DFT-r2SCAN run on tetragonal PdIn₂ in I4/mcm, -0.8% biaxial strain in the (100) plane finished: atomic volume = 20 Å³ per atom